Calculated properties

Crystal	System	Functional	Remark	Result
α-cristobalite SiO2(101) with 4.9 single silanols per nm²	etch step (*O)3SiBr + HCl(g) → (*O)2SiBrCl + *OH (HCl breaking the Si-O back bond), 1.63 nm² cell	RPBE//r²SCAN+rVV10	r2SCAN+rVV10 missed its lab check on barriers	energy barrier from the adsorbed reactants to the transition state 1.83 eV; transition-state energy relative to the separated reactants 1.76 eV; ΔE‡_rev 0.39 eV
otherwise H-passivated Si(001)-2×1 surface with rebonded SB steps	reaction H2O(g) → OH* + H* (dissociative adsorption) at the two atoms of the upper terrace's last dimer (bare Si and bare Si), 4.73 nm² simulation cell	HSE06-D3(BJ)//r²SCAN+rVV10 with a ωB97M-V cluster correction	r2SCAN+rVV10 missed its lab check on barriers	activation barrier from the adsorbed state 0.29 eV; transition-state energy relative to the separated reactants -0.43 eV; backward reaction barrier 2.36 eV